Calculated properties

Formula & System & Functional & Remark & Result \\
\hline
Pd in place of Mo at the interface of MoSi2(110) on Si(001) & 1.12×10¹⁴ per cm² & HSE06 & another sort of site lies lower; a nearly equal site gives another shift; an idealized interface; the same calculation in r2SCAN failed its lab check & E$_{rel}$ of the interface interstitial vs. the main interface site -0.71 eV; E$_{rel}$ (Mo site, MoSi$_{2}$ atomic layer 2, main interface site = 0) -0.03 eV; site energy when replacing molybdenum in the interior of MoSi$_{2}$, with the main interface site taken as zero 1.52 eV \\
S_Si at the Er$_{3}$Si$_{5}$(0001)/Si(111) interface & areal density 1.3 × 10¹⁴ cm⁻² & r2SCAN & a lone dopant may differ; an idealized interface; this method failed its lab check & site energy when replacing silicon in the interior of Er$_{3}$Si$_{5}$, with the main interface site taken as zero -0.69 eV \\
Mg in place of Ga at the interface of TiN(111) on GaN(10-10) & 3.03×10¹⁴ per cm² & HSE06 & a lone dopant may differ; an idealized interface; the same calculation in r2SCAN failed its lab check on Si and Ge & site energy when replacing gallium in the interior of GaN, with the main interface site taken as zero 2.16 eV; energy difference (Ga site in the 3rd atomic plane of GaN minus main interface site) 1.09 eV; energy difference ΔE for Ga-site substitution in the first GaN atomic layer, measured from the main interface site 0.00 eV; E$_{rel}$ (Ti site, TiN atomic layer 2, main interface site = 0) -0.06 eV \\
H as an interstitial at the interface of Er3Si5(0001) on Si(111) & 1.3×10¹⁴ per cm² & HSE06 & an idealized interface; the same calculation in r2SCAN failed its lab check & ΔE (interstitial in Si bulk minus main interface site) 2.67 eV; E$_{rel}$ of the interface interstitial vs. the main interface site 0.00 eV; energy of an interstitial in bulk Er$_{3}$Si$_{5}$ relative to the main interface site 0.68 eV \\